With r2SCAN+rVV10, we obtain for the reaction [C5H13O2Si]* + Mo(CO)6 → [C5H13O2Si]Mo(CO)5* + CO at a full inhibitor layer of trimethoxy(propyl)silane (bound by Si(nPr)(OMe)3 → SiC5H13O2* + CH2O* + ½ H2; 2.0 per nm²) on bare tungsten(110) (1.48 nm² supercell) (remark: an unconfirmed saddle) a reacting Mo–O bond distance at the saddle point of 3.28 Å and a reacting Mo–C bond distance at the saddle point of 3.20 Å.